formula, symmetry, system, functional, electron effective mass [m_e]
AlB₃N₄, Imm2, at 4 GPa, GFN1-xTB (tight binding), 0.66
Cs₂CdSnCl₆, P4/mmm, -, PBE, 0.37
Zn₂Ta₂O₇, C2/m, -, PBE, 1.20
SbNbC₂, -, two-dimensional structure, PBEsol, 0.27